At the PET-OMat-S (machine-learned potential) level, Pd4Ni2Pt3 [Fmm2, no. 42] shows a bulk modulus B of 191 GPa.